DFT results

The recoil ejection of SiHCl2 from the surface of HCl-modified H:Si(100)-(2×1) (2.5 added HCl/nm², originally one H per dimer atom) (surface-normal impulse toward the vacuum on all of SiHCl$_2$, linked to the slab by 1 Si–Si bond, its Si located 1.08 Å below the uppermost atom, 1.18 nm² cell at 0 K) was studied in r2SCAN+rVV10 on r2SCAN geometries (remark: the same calculation in r2SCAN missed its lab check on differences between elements' cohesive energies), where its rigid separation energy of neutral SiHCl$_2$ from the surface (no atoms relaxed) equals 3.16 eV.